First-principles data

With HSE06, we obtain for the (10-10) Y$_{2}$BaS$_{3}$ surface (space group P-3m1, #164) (6.9 Å film) (remark: doubtful: it includes the strain energy of another functional's geometry) an E$_{surf}$ of 1.17 J m-2. Calculations on the (100) surface of TiWO3 (space group C2/m) (10.4 Å film) with r²SCAN yield an E$_{surf}$ of 1.34 J m-2. With PBEsol, we obtain for the (010) ordered Mg$_{0.5}$Cd$_{0.25}$Hg$_{0.25}$Se surface (space group Cm, #8) (4.3 Å film) an E$_{surf}$ of 0.32 J m-2. Calculations on the (100) ordered Ga$_{0.5}$Al$_{0.5}$Sb surface (space group Pmn2$_{1}$, #31) (17.3 Å film) with LAK (remark: doubtful: it includes the strain energy of another functional's geometry) yield an E$_{surf}$ of 0.55 J m-2. Calculations on the (100) Pd$_{7}$Ti surface (space group I4/mmm, #139) (7.7 Å film) with PET-OMAD-S (machine-learned potential) yield an E$_{surf}$ of 1.88 J m-2. With HSE06, we obtain for the (11-20) CoIr$_{3}$ surface (space group P-6m2, #187) (8.1 Å film) (remark: doubtful: it includes the strain energy of another functional's geometry) an E$_{surf}$ of 2.72 J m-2. Calculations on the (11-20) surface of CoCu2Al4 (space group R-3m) (6.9 Å film) with LDA (remark: doubtful: it includes the strain energy of another functional's geometry) yield an E$_{surf}$ of 1.60 J m-2. Calculations on the (11-20) CoRu$_{2}$ surface (space group P-6m2, #187) (4.0 Å film) with PET-OMat-S (machine-learned potential) yield an E$_{surf}$ of 2.86 J m-2. Calculations on the (100) ZnNb$_{4}$Ti$_{4}$ surface (space group I4/mmm, #139) (14.0 Å film) with PET-MAD-S 1.6 (machine-learned potential) yield an E$_{surf}$ of 2.29 J m-2. With PBEsol, we obtain for the (010) NbHf$_{4}$C$_{2}$N$_{3}$ surface (space group Cm, #8) (4.5 Å film) an E$_{surf}$ of 1.86 J m-2. With r²SCAN, we obtain for the (010) Zn$_{3}$NiY surface (space group P2$_{1}$/m, #11) (4.0 Å film) an E$_{surf}$ of 1.26 J m-2. Calculations on the (11-20) surface of AgCu6 (space group R-3) (3.4 Å film) with PBEsol yield an E$_{surf}$ of 1.71 J m-2. With LDA (VWN), we obtain for the (100) InAgAu$_{2}$ surface (space group I-4m2, #119) (10.2 Å film) (remark: doubtful: it includes the strain energy of another functional's geometry) an E$_{surf}$ of 1.20 J m-2. Calculations on the (010) GaCdCuS$_{3}$ surface (space group Cm, #8) (5.7 Å film) with HSE06 yield an E$_{surf}$ of 0.43 J m-2. Calculations on the (110) RuWNbTa surface (space group F-43m, #216) (6.7 Å film) with r²SCAN yield an E$_{surf}$ of 3.04 J m-2. Calculations on the (100) surface of Ba2GaAsP (space group Pmmn) (8.6 Å film) with r²SCAN yield an E$_{surf}$ of 0.33 J m-2. With LDA, we obtain for the (001) Hf$_{5}$CN$_{4}$ surface (space group I4/mmm, #139) (11.3 Å film) (remark: doubtful: it includes the strain energy of another functional's geometry) an E$_{surf}$ of 2.11 J m-2. With PBEsol, we obtain for the (10-10) Ti$_{6}$BP$_{2}$ surface (space group P-62m, #189) (11.3 Å film) an E$_{surf}$ of 2.52 J m-2. With r²SCAN+SOC, we obtain for the (110) Au$_{2}$ScSi surface (space group Cmcm, #63) (11.1 Å film) (remark: doubtful: it includes the strain energy of another functional's geometry) an E$_{surf}$ of 1.49 J m-2. Calculations on the (10-10) surface of Pt3Pd2Zn4 (space group P-3m1) (11.1 Å film) with r²SCAN yield an E$_{surf}$ of 1.68 J m-2. Calculations on the (100) In$_{5}$Ir$_{2}$Ba surface (space group Immm, #71) (8.7 Å film) with PBEsol yield an E$_{surf}$ of 0.97 J m-2. With rigid-ion Morse (force field), we obtain for the (010) ordered Mg$_{0.2}$Zn$_{0.8}$O surface (space group Immm, #71) (4.3 Å film) an E$_{surf}$ of 1.01 J m-2. With MACE-MPA-0 (machine-learned potential), we obtain for the (010) surface of BaCuCrTe3 (space group P21/m) (4.2 Å film) an E$_{surf}$ of 0.25 J m-2. Calculations on the (111) AlY$_{3}$ surface (space group Pm-3m, #221) (10.9 Å film) with PBEsol yield an E$_{surf}$ of 1.14 J m-2.